Simulation summary

| Formula | Space group | Case | Functional | Remark | Result |
|---|---|---|---|---|---|
| InCuO | Cmme | - | r²SCAN+D3(BJ) | doubtful: it includes the strain energy of another functional's geometry | ΔHf -0.53 eV/atom |
| TaGa | Cmmm, no. 65 | - | DFT (PBE) | - | lowest zone-center optical phonon frequency (negative if imaginary) 39.73 cm⁻¹ |
| IrLaRbO4 | I4mm, no. 107 | +1% (100) biaxial strain | DFT (PBE) | - | density of states within about 0.2 eV of the Fermi energy 0.450 states/eV per atom; strain energy per atom -1.347 meV atom⁻¹; average in-plane stress (tensile positive) 0.409 GPa |
| CuAu-ordered Ga2SbAs | P-4m2, no. 115 | +1.5% (100) biaxial strain | DFT (PBE) | doubtful: it includes the strain energy of another functional's geometry | strain energy per atom -4.211 meV atom⁻¹ |